Computed values

ωB97M-V/SMD//B3LYP-D4 run on first intermediate in the aqueous cleavage of the Si-Si bond of Si(OSiH3)(SiH3)2-SiH3 (a cluster model of silicon under its native oxide) by OH⁻, 3 further explicit waters, etchant at 1 mol/L, associative path; at this point: adduct finished: Si-Si Wiberg bond order (bond to the leaving group) = 0.95, intrinsic atomic orbital (IAO) charge on the Si center = 0.57 e, charge of the departing Si atom in the intrinsic atomic orbital basis = 0.36 e
ωB97M-V/SMD//B3LYP-D4 run on first intermediate in the aqueous oxidation of the Si-Si bond of SiH2(OH)-Si(SiH3)3 (a cluster model of silicon) by H2O2, 3 further explicit waters, etchant at 1 mol/L, multistep oxidation; at this point: adduct (remark: a structure keeps a stray imaginary mode) finished: Si-Si Wiberg bond order (bond to the leaving group) = 0.86, intrinsic atomic orbital (IAO) charge on the Si center = 0.95 e, charge of the departing Si atom in the intrinsic atomic orbital basis = -0.24 e
ωB97M-V/SMD//B3LYP-D4 run on first transition state in the aqueous oxidation of the Si-Si bond of SiH2(OH)-SiH2BH3⁻ (a cluster model of boron-doped silicon) by H2O2, 3 further explicit waters, etchant at 1 mol/L, multistep oxidation; at this point: Si-O forms and 3 H transfers finished: Si-Si Wiberg bond order (bond to the leaving group) = 0.95, intrinsic atomic orbital (IAO) charge on the Si center = 0.82 e, charge of the departing Si atom in the intrinsic atomic orbital basis = 0.28 e, Wiberg bond order (WBO) of the forming silicon–oxygen bond = 0.36
ωB97M-V/SMD//B3LYP-D4 run on second intermediate in the aqueous cleavage of the Si-Si bond of SiH2(SiH3)-SiH3 (a cluster model of silicon) by F⁻, 3 further explicit waters, etchant at 1 mol/L, associative path; at this point: with the bond broken and a new group on the center finished: Si-Si Wiberg bond order (bond to the leaving group) = 0.07, intrinsic atomic orbital (IAO) charge on the Si center = 0.85 e, charge of the departing Si atom in the intrinsic atomic orbital basis = -0.23 e, WBI(Si–F, new bond) = 0.54
ωB97M-V/SMD//B3LYP-D4 run on intermediate in the aqueous oxidation of the Si-Si bond of SiH(OSiH3)(SiH3)-SiH3 (a cluster model of silicon's native oxide) by peracetic acid, 3 further explicit waters, etchant at 1 mol/L, multistep oxidation; at this point: adduct finished: Si-Si Wiberg bond order (bond to the leaving group) = 0.96, intrinsic atomic orbital (IAO) charge on the Si center = 0.69 e, charge of the departing Si atom in the intrinsic atomic orbital basis = 0.36 e
ωB97M-V/SMD//B3LYP-D4 run on first intermediate in the aqueous cleavage of the Si-Si bond of SiH(OH)2-SiH3 (a cluster model of silicon) by HF2⁻, 3 further explicit waters, etchant at 1 mol/L, associative path; at this point: adduct finished: Si-Si Wiberg bond order (bond to the leaving group) = 0.90, intrinsic atomic orbital (IAO) charge on the Si center = 1.27 e, charge of the departing Si atom in the intrinsic atomic orbital basis = 0.27 e, WBI(Si–F, new bond) = 0.43
ωB97M-V/SMD//B3LYP-D4 run on second transition state in the aqueous cleavage of the Si-Si bond of SiH3-SiH3 (a cluster model of silicon) by HF, 3 further explicit waters, etchant at 1 mol/L, associative path; at this point: Si-Si breaks and 2 H transfers finished: Si-Si Wiberg bond order (bond to the leaving group) = 0.28, intrinsic atomic orbital (IAO) charge on the Si center = 0.98 e, charge of the departing Si atom in the intrinsic atomic orbital basis = -0.15 e
ωB97M-V/SMD//B3LYP-D4 run on first transition state in the aqueous cleavage of the Si-Si bond of SiH2(OH)-Si(OH)3 (a cluster model of silicon) by OH⁻, 3 further explicit waters, etchant at 1 mol/L, associative path; at this point: Si-O forms and 2 H transfers finished: Si-Si Wiberg bond order (bond to the leaving group) = 0.85, intrinsic atomic orbital (IAO) charge on the Si center = 0.72 e, charge of the departing Si atom in the intrinsic atomic orbital basis = 1.51 e, Wiberg bond order (WBO) of the forming silicon–oxygen bond = 0.09
ωB97M-V/SMD//B3LYP-D4 run on transition state in the aqueous oxidation of the Si-Si bond of Si(SiH3)2(OH)-SiH3 (a cluster model of silicon) by HOCl, 3 further explicit waters, etchant at 1 mol/L, one-step oxidation; at this point: 2 Si-O bonds form, Si-Si breaks, O-Cl breaks and 2 H transfers finished: Si-Si Wiberg bond order (bond to the leaving group) = 0.88, intrinsic atomic orbital (IAO) charge on the Si center = 0.69 e, charge of the departing Si atom in the intrinsic atomic orbital basis = 0.31 e, Wiberg bond order (WBO) of the forming silicon–oxygen bond = 0.38
ωB97M-V/SMD//B3LYP-D4 run on first transition state in the aqueous cleavage of the Si-Si bond of SiH2-Si on an edge of a ten-atom cage cut from silicon and capped with H, as on a (100) face (a cluster model of silicon) by F⁻, 3 further explicit waters, etchant at 1 mol/L, direct path with no adduct; at this point: Si-F forms and Si-Si breaks finished: Si-Si Wiberg bond order (bond to the leaving group) = 0.24, intrinsic atomic orbital (IAO) charge on the Si center = 0.82 e, charge of the departing Si atom in the intrinsic atomic orbital basis = -0.34 e, Wiberg bond order (WBO) of the forming silicon–fluorine bond = 0.54
ωB97M-V/SMD//B3LYP-D4 run on first transition state in the aqueous cleavage of the Si-Si bond of Si(SiH3)2(OH)-SiH3 (a cluster model of silicon) by OH⁻ with N(CH3)4⁺, 3 further explicit waters, etchant at 1 mol/L, its parts already together, associative path; at this point: Si-O forms finished: Si-Si Wiberg bond order (bond to the leaving group) = 0.90, intrinsic atomic orbital (IAO) charge on the Si center = 0.60 e, charge of the departing Si atom in the intrinsic atomic orbital basis = 0.29 e, Wiberg bond order (WBO) of the forming silicon–oxygen bond = 0.13
ωB97M-V/SMD//B3LYP-D4 run on second transition state in the aqueous cleavage of the Si-Si bond of Si(OH)3-SiH3 (a cluster model of silicon) by HF2⁻, 2 further explicit waters, etchant at 1 mol/L, associative path; at this point: Si-Si breaks and H transfer finished: Si-Si Wiberg bond order (bond to the leaving group) = 0.11, intrinsic atomic orbital (IAO) charge on the Si center = 1.97 e, charge of the departing Si atom in the intrinsic atomic orbital basis = -0.32 e